Calculated properties

PBEsol ΔSCF on r2SCAN+rVV10 geometries predicts that a surface O atom (bonded to 2 Hf, and to C of the adsorbate; 0.1 Å above the adsorbate-free surface's top heavy atom) beside intact adsorbed W(CO)6 on clean (1̄11) face of HfO₂ in the monoclinic phase (0.76 nm⁻² coverage) (remark: its lab check passed, but had no case like this) has a binding energy Eb of the oxygen 1s level with respect to the vacuum level of the surface without adsorbates (calibrated to one measured line) of 536.84 eV and an O 1s BE shift from the substrate signal of 1.19 eV.